DFT results

ωB97X-D3(BJ) gives the reaction of SnCl4 with H2O2 to form Sn(OOH)Cl3 and HCl in the gas phase a Sn-Cl distance (reacting bond in the first reactant) of 2.28 Å, a Sn-Cl Mayer bond order (reacting bond in the first reactant) of 1.04, a Hirshfeld charge on the Sn in the first reactant of 0.56 e, a H-O distance (reacting bond in the second reactant) of 0.97 Å and a H-O Mayer bond order (reacting bond in the second reactant) of 0.98.